Formula; Symmetry; Functional; Remark; Formation energy [eV/atom]
NbO6Pb2Sn; No. 99; RPBE; doubtful: it includes the strain energy of another functional's geometry; -1.54